Computed values

- NbRh (space group Pmma), (001) surface, 4.8 Å film: PBEsol average nearest-neighbour interatomic distance 2.640 Å, separation of the film's two opposite outermost atomic planes 2.596 Å, shortest nearest-neighbor distance 2.640 Å
- Ru5Pt4 (space group I4/mmm): PBEsol N(E) within ~0.2 eV of EF 0.875 states/eV per atom, Hill-averaged shear modulus GH 180.0 GPa, Young's modulus (Voigt–Reuss–Hill average) 453.9 GPa, single-crystal elastic constant C11 562.3 GPa, single-crystal elastic constant C12 169.3 GPa, single-crystal elastic constant C13 218.9 GPa
- orthorhombic HgLiCsSe₂ (space group Cmme), Cu_Hg center, 1/6 substitution: LDA (remark: doubtful: it includes the strain energy of another functional's geometry) substitutional energy 1.34 eV
- hexagonal Pd₅Ba (space group P6/mmm), Cd_Pd center (6-fold site), 1/30 substitution: r2SCAN N(E) within ~0.4 eV of EF 0.791 states/eV per atom
- tetragonal Zn₃Mg₅O₈ (space group I4/mmm), Al_Mg center (site 2 of 2), 1/10 substitution: r2SCAN unit-cell parameter a 6.015 Å, length of lattice vector c 8.471 Å, avg. dopant–NN distance (6 neighbors) 1.954 Å, per-atom volume change ΔV/V0 1.199 %
- Y3ScPt12 (space group P4/mmm): r2SCAN N(E) within ~0.4 eV of EF 0.622 states/eV per atom
- tetragonal FeHf₄Si (space group P4/mcc), (101) facet, 4.1 Å thick layer: r2SCAN electron work function 3.74 eV
- hexagonal Y₅Ge₃ (space group P6₃/mcm), Hf_Y center (8-fold site), 1/20 substitution: r²SCAN+SOC (remark: doubtful: it includes the strain energy of another functional's geometry) substitutional energy 0.87 eV
- monoclinic Al₂Sr₄Ge₂AsP (space group Pm): r2SCAN mean nearest-neighbour (NN) separation for phosphorus 2.276 Å, mean nearest-neighbour (NN) separation for arsenic 2.364 Å
- tetragonal AlFeLa₂O₆ (space group I4/m): HSE06 (remark: not the ground state) theoretical energy separation between the highest filled and lowest empty states 3.503 eV, largest local magnetic moment (spin contribution) 4.192 μB
- half-Heusler TiNiGe (space group F-43m), (110) surface, 5.9 Å film: r2SCAN electron work function 4.27 eV
- MgTiNi2Bi2 (space group I-42d): PET-OMat-S (machine-learned potential) atomic volume 19.4 Å3/atom
- tetragonal ZnRu₄Ti₅ (space group P4/mmm), neutral Zn_Ti center (site 3 of 3), 40-atom host supercell, chemical potentials taken from the elemental phases: PBEsol E_f 0.97 eV
- rhombohedral Zn₂AgSc₄Mg (space group R3̄m), (112̄0) facet, 11.9 Å thick layer: r²SCAN+SOC (remark: doubtful: it includes the strain energy of another functional's geometry) E_surf 1.32 J m⁻²
- Sr2MgBi2 (space group Cmc21), (110) surface, 18.8 Å film: HSE06 E_surf 0.73 J m⁻²
- Sc4GaC2Bi (space group P-6m2), (11-20) surface, 6.7 Å film: LDA N(E) within ~0.2 eV of EF 0.346 states/eV per atom
- tetragonal Zn₄PtLa₅ (space group P4/mmm): r2SCAN N(E) within ~0.2 eV of EF 0.921 states/eV per atom
- tetragonal LaMg₃Ca₂ (space group P4/mmm), (101) facet, 11.1 Å thick layer: r²SCAN+SOC electron work function 3.06 eV
- trigonal ZnBeMgTe₃ (space group P3m1), (112̄0) facet, 6.4 Å thick layer: r2SCAN conduction band minimum below the vacuum level 3.57 eV
- orthorhombic Mo₃W₂V₃ (space group Immm), (100) facet, 6.1 Å thick layer: PBEsol electron work function 4.17 eV
- SiSn (space group I-4m2), Ga substituting for Sn (next to 4 Sn), 1 in 25: HSE06 N(E) within ~0.4 eV of EF 0.098 states/eV per atom
- tetragonal Ga₅PtCa (space group P4/mmm), Zn_Ga center (12-fold site), 1/20 substitution: LDA (remark: doubtful: it includes the strain energy of another functional's geometry) substitutional energy 0.25 eV
- MgSc4C2S (space group P-6m2), (11-20) surface, 5.0 Å film: r2SCAN E_surf 1.65 J m⁻²
- hexagonal MoMgN₂ (space group P6₃/mmc), Au_Mg center, 1/8 substitution: LDA theoretical width of the largest electronic gap close to EF 0.641 eV, theoretical energy separation between the highest filled and lowest empty states 0.000 eV
- tetragonal Cd₂SrBaCs₄As₄ (space group I4̄2m): HSE06 formation enthalpy -0.68 eV/atom
- cubic SnAu₄Sr (space group F4̄3m), K_Sr center, 1/4 substitution: AM05 (remark: doubtful: it includes the strain energy of another functional's geometry) substitutional energy 2.00 eV
- monoclinic BiSn₂SbTe₅ (space group Cm), (010) facet, 12.4 Å thick layer: HSE06 conduction band minimum below the vacuum level 3.80 eV
- monoclinic Nb₂TiZnO₈ (space group P2), neutral V_Nb center (4-fold site), 24-atom host supercell, chemical potentials taken from the elemental phases: MACE-MPA-0 (machine-learned potential) E_f 15.05 eV
- hexagonal AmCl₃ (americium trichloride) (space group P6₃/m), (101̄0) facet, 12.7 Å thick layer: HSE06 E_vac − E_VBM 8.26 eV
- Ta3Ir5 (space group Pbam): BEEF-vdW (remark: doubtful: it includes the strain energy of another functional's geometry) formation enthalpy -0.59 eV/atom
- Sc3AlN4 (space group P2/m), neutral N vacancy (site 6 of 6), 32-atom cell, from the pure elements: PET-OMat-S (machine-learned potential) E_f 3.88 eV
- cubic AgLuCs₂F₆ (space group Fm3̄m), (110) facet, 6.4 Å thick layer: HSE06 theoretical electronic band gap 4.88 eV